DFT results

formula  space group  case  theory  result
SrCl4  P-1  -  DFT (r2SCAN)  m_h* (harmonic average over directions) 2.253 m_0
ordered Zr0.5Ti0.5Te2  P2/m  [010], [100] shear strain component = +1.8%  HSE06+D3(BJ)  frequency of the lowest Γ-point optical mode (negative values denote imaginary frequencies) 66.23 cm^-1
Ba2Zn4Al2SiGe  Amm2  -2.25% uniaxial strain along [001]  PET-MAD-S 1.6 (machine-learned potential)  mean atomic volume 21 Å3/atom
CuRhAl2  P4/mmm  -  r²SCAN-L  mean atomic volume 13 Å3/atom
TiMo2Si2C5  P3m1  -  DFT (PBEsol)  N(E) within ~0.2 eV of E_F 0.360 states/eV per atom; polycrystalline shear modulus in the Voigt-Reuss-Hill approximation 68.87 GPa; E_Hill 186.8 GPa; second-order elastic constant C11 338.0 GPa; second-order elastic constant C12 149.7 GPa; second-order elastic constant C13 141.7 GPa
ordered Hf1.5Zr0.5BiP  P3m1  -  DFT-LDA  formation enthalpy -1.0 eV atom⁻¹
FeNi4  Immm  (100) plane strained biaxially by +3%  r²SCAN+SOC  N(E) within ~0.2 eV of E_F 0.957 states/eV per atom; maximum spin magnetic moment on a single atom 3.057 μB; maximum absolute site-resolved orbital moment m_orb 0.058 μB
KLi6BiO6  R-3m  -  DFT (r2SCAN)  theoretical VBM–CBM gap 2.3 eV
MgAg2HfTe4  I-42m  -  DFT (r2SCAN)  mean atomic volume 33 Å3/atom
SrRhSn  P4/nmm  -  DFT (r2SCAN)  N(E) within ~0.4 eV of E_F 0.732 states/eV per atom
W3Pt6Co2Cu  Cmmm  -  SevenNet-l3i5 (machine-learned potential)  B_0 247 GPa
PdCoIn2  Fm-3m  -  DFT (PBEsol)  frequency of the lowest Γ-point optical mode (negative values denote imaginary frequencies) 116.6 cm^-1